{"formula": "3C-SiC", "sg": "F-43m", "case": "In on C's site, charge +1, 2 unpaired electrons, no free-carrier scattering, 1e20 defects/cm³", "xc": "HSE06 (partly with r²SCAN force constants) + T-matrix and Boltzmann transport", "remark": "the same calculation in r2SCAN missed its lab check on dopants that give free carriers; leaves out scattering by the defect's spin or reorientation; rough, as its electronic state depends on the k-points", "mean phonon-defect scattering rate from the mass change alone (2 THz) [ns⁻¹]": 1.1, "mean phonon-defect scattering rate from the mass change alone (3 THz) [ns⁻¹]": 9.2, "mean phonon-defect scattering rate from the mass change alone (4 THz) [ns⁻¹]": 67, "mean phonon-defect scattering rate from the mass change alone (6 THz) [ns⁻¹]": 320, "mean phonon-defect scattering rate from the mass change alone (8 THz) [ns⁻¹]": 85, "mean phonon-defect scattering rate from the mass change alone (12 THz) [ns⁻¹]": 71}
{"formula": "MgO", "case": "substitutional B impurity at the O site, neutral, 3 unpaired electrons, 1e20 defects/cm³", "xc": "PBEsol (partly with r²SCAN force constants) + T-matrix and Boltzmann transport", "remark": "the same calculation in r2SCAN missed its lab check; leaves out scattering by the defect's spin or reorientation", "mean phonon-defect scattering rate from the mass change alone (2 THz) [ns⁻¹]": 0.0040, "mean phonon-defect scattering rate from the mass change alone (3 THz) [ns⁻¹]": 0.019, "mean phonon-defect scattering rate from the mass change alone (4 THz) [ns⁻¹]": 0.056, "mean phonon-defect scattering rate from the mass change alone (6 THz) [ns⁻¹]": 0.22, "mean phonon-defect scattering rate from the mass change alone (8 THz) [ns⁻¹]": 0.32, "mean phonon-defect scattering rate from the mass change alone (12 THz) [ns⁻¹]": 12}
{"formula": "β-Si3N4", "case": "substitutional Hf impurity at the Si site, charge -2, no free-carrier scattering, 1e20 defects/cm³", "xc": "r²SCAN + T-matrix and Boltzmann transport", "remark": "this method missed its lab check on dopants that give free carriers; this method makes the pure crystal's conductivity far too high", "mean phonon-defect scattering rate from the mass change alone (2 THz) [ns⁻¹]": 6.0, "mean phonon-defect scattering rate from the mass change alone (3 THz) [ns⁻¹]": 79, "mean phonon-defect scattering rate from the mass change alone (4 THz) [ns⁻¹]": 350, "mean phonon-defect scattering rate from the mass change alone (6 THz) [ns⁻¹]": 150, "mean phonon-defect scattering rate from the mass change alone (8 THz) [ns⁻¹]": 84, "mean phonon-defect scattering rate from the mass change alone (12 THz) [ns⁻¹]": 71}
{"formula": "zinc-blende AlP", "sg": "F-43m, no. 216", "case": "substitutional La impurity at the Al site, neutral, 1e20 defects/cm³", "xc": "r²SCAN + T-matrix and Boltzmann transport", "remark": "this method missed its lab check", "mean phonon-defect scattering rate from the mass change alone (1 THz) [ns⁻¹]": 0.75, "mean phonon-defect scattering rate from the mass change alone (1.5 THz) [ns⁻¹]": 6.3, "mean phonon-defect scattering rate from the mass change alone (2 THz) [ns⁻¹]": 53, "mean phonon-defect scattering rate from the mass change alone (3 THz) [ns⁻¹]": 180, "mean phonon-defect scattering rate from the mass change alone (4 THz) [ns⁻¹]": 71, "mean phonon-defect scattering rate from the mass change alone (6 THz) [ns⁻¹]": 61}
{"formula": "cubic In2O3", "case": "substitutional Mn impurity at the In site, C2-symmetric In site, charge +2, 2 unpaired electrons, no free-carrier scattering, 1e20 defects/cm³", "xc": "r²SCAN + T-matrix and Boltzmann transport", "remark": "this method missed its lab check on dopants that give free carriers; leaves out scattering by the defect's spin or reorientation; sensitive to a small gap between the defect's levels", "mean phonon-defect scattering rate from the mass change alone (0.5 THz) [ns⁻¹]": 0.0042, "mean phonon-defect scattering rate from the mass change alone (1 THz) [ns⁻¹]": 0.064, "mean phonon-defect scattering rate from the mass change alone (1.5 THz) [ns⁻¹]": 0.32, "mean phonon-defect scattering rate from the mass change alone (2 THz) [ns⁻¹]": 1.0, "mean phonon-defect scattering rate from the mass change alone (3 THz) [ns⁻¹]": 5.5, "mean phonon-defect scattering rate from the mass change alone (4 THz) [ns⁻¹]": 22}
{"formula": "AlN", "case": "substitutional Co impurity at the Al site, charge +2, no free-carrier scattering, 1e20 defects/cm³", "xc": "PBEsol (partly with r²SCAN force constants) + T-matrix and Boltzmann transport", "remark": "the same calculation in r2SCAN missed its lab check on dopants that give free carriers; from a small supercell, whose images affect the defect strongly", "mean phonon-defect scattering rate from the mass change alone (2 THz) [ns⁻¹]": 0.21, "mean phonon-defect scattering rate from the mass change alone (3 THz) [ns⁻¹]": 1.3, "mean phonon-defect scattering rate from the mass change alone (4 THz) [ns⁻¹]": 6.1, "mean phonon-defect scattering rate from the mass change alone (6 THz) [ns⁻¹]": 88, "mean phonon-defect scattering rate from the mass change alone (8 THz) [ns⁻¹]": 50, "mean phonon-defect scattering rate from the mass change alone (12 THz) [ns⁻¹]": 40}
{"formula": "zinc-blende GaSb", "sg": "F-43m", "case": "S on Sb's site, charge +1, no free-carrier scattering, 1e20 defects/cm³", "xc": "PBEsol (partly with r²SCAN force constants) + T-matrix and Boltzmann transport", "remark": "the same calculation in r2SCAN missed its lab check on dopants that give free carriers; the host's gap nearly or wholly closes in this functional", "mean phonon-defect scattering rate from the mass change alone (0.5 THz) [ns⁻¹]": 0.035, "mean phonon-defect scattering rate from the mass change alone (1 THz) [ns⁻¹]": 0.68, "mean phonon-defect scattering rate from the mass change alone (1.5 THz) [ns⁻¹]": 7.2, "mean phonon-defect scattering rate from the mass change alone (2 THz) [ns⁻¹]": 25, "mean phonon-defect scattering rate from the mass change alone (3 THz) [ns⁻¹]": 11}
{"formula": "zinc-blende GeSi", "sg": "F-43m", "case": "Co on Ge's site, ordered model, neutral, 1 unpaired electron, 1e20 defects/cm³", "xc": "PBEsol (partly with r²SCAN force constants) + T-matrix and Boltzmann transport", "remark": "the same calculation in r2SCAN missed its lab check; leaves out scattering by the defect's spin or reorientation; rough, as its electronic state depends on the k-points; the real, disordered material conducts heat much less well", "mean phonon-defect scattering rate from the mass change alone (0.5 THz) [ns⁻¹]": 0.00043, "mean phonon-defect scattering rate from the mass change alone (1 THz) [ns⁻¹]": 0.0074, "mean phonon-defect scattering rate from the mass change alone (1.5 THz) [ns⁻¹]": 0.044, "mean phonon-defect scattering rate from the mass change alone (2 THz) [ns⁻¹]": 0.23, "mean phonon-defect scattering rate from the mass change alone (3 THz) [ns⁻¹]": 3.4, "mean phonon-defect scattering rate from the mass change alone (4 THz) [ns⁻¹]": 4.9}
{"formula": "rutile SnO2", "sg": "P42/mnm", "case": "Al on Sn's site, neutral, 1 unpaired electron, 1e20 defects/cm³", "xc": "HSE06 (partly with r²SCAN force constants) + T-matrix and Boltzmann transport", "remark": "the same calculation in r2SCAN missed its lab check; leaves out scattering by the defect's spin or reorientation", "mean phonon-defect scattering rate from the mass change alone (1.5 THz) [ns⁻¹]": 0.42, "mean phonon-defect scattering rate from the mass change alone (2 THz) [ns⁻¹]": 1.3, "mean phonon-defect scattering rate from the mass change alone (3 THz) [ns⁻¹]": 7.4, "mean phonon-defect scattering rate from the mass change alone (4 THz) [ns⁻¹]": 27, "mean phonon-defect scattering rate from the mass change alone (6 THz) [ns⁻¹]": 59, "mean phonon-defect scattering rate from the mass change alone (8 THz) [ns⁻¹]": 33}
{"formula": "ZnInGaO4", "sg": "R3m, no. 160", "case": "substitutional Au impurity at the Zn site, ordered model, charge +1, no free-carrier scattering, 1e20 defects/cm³", "xc": "HSE06 (partly with r²SCAN force constants) + T-matrix and Boltzmann transport", "remark": "the same calculation in r2SCAN missed its lab check on dopants that give free carriers; the real, disordered material conducts heat much less well", "mean phonon-defect scattering rate from the mass change alone (1.5 THz) [ns⁻¹]": 4.4}
{"formula": "α-Ga2O3", "case": "substitutional W impurity at the Ga site, charge +3, no free-carrier scattering, 1e20 defects/cm³", "xc": "PBEsol (partly with r²SCAN force constants) + T-matrix and Boltzmann transport", "remark": "the same calculation in r2SCAN missed its lab check on dopants that give free carriers", "mean phonon-defect scattering rate from the mass change alone (1.5 THz) [ns⁻¹]": 1.1, "mean phonon-defect scattering rate from the mass change alone (2 THz) [ns⁻¹]": 5.8, "mean phonon-defect scattering rate from the mass change alone (3 THz) [ns⁻¹]": 110, "mean phonon-defect scattering rate from the mass change alone (4 THz) [ns⁻¹]": 51, "mean phonon-defect scattering rate from the mass change alone (6 THz) [ns⁻¹]": 43, "mean phonon-defect scattering rate from the mass change alone (8 THz) [ns⁻¹]": 35}
{"formula": "C", "sg": "Fd-3m", "case": "Sr on C's site, charge +1, 3 unpaired electrons, no free-carrier scattering, 1e20 defects/cm³", "xc": "HSE06 (partly with r²SCAN force constants) + T-matrix and Boltzmann transport", "remark": "the same calculation in r2SCAN missed its lab check on dopants that give free carriers; leaves out scattering by the defect's spin or reorientation; from a small supercell, whose images affect the defect strongly", "mean phonon-defect scattering rate from the mass change alone (4 THz) [ns⁻¹]": 2.4, "mean phonon-defect scattering rate from the mass change alone (6 THz) [ns⁻¹]": 24, "mean phonon-defect scattering rate from the mass change alone (8 THz) [ns⁻¹]": 330, "mean phonon-defect scattering rate from the mass change alone (12 THz) [ns⁻¹]": 170, "mean phonon-defect scattering rate from the mass change alone (16 THz) [ns⁻¹]": 70, "mean phonon-defect scattering rate from the mass change alone (24 THz) [ns⁻¹]": 75}